DFT results

hexagonal NbMo2WS8 (space group No. 187) by PBE+D3(BJ) => formation enthalpy -1.0 eV atom⁻¹